According to r²SCAN, YRu2Zn2C (P4/mmm, #123) has a shear modulus μ of 89.7 GPa, a Young's modulus of 229 GPa, a Poisson ratio (ν) of 0.28, a ρ of 8.03 g cm⁻³, a bulk modulus of 168 GPa and a universal anisotropic index of 0.55.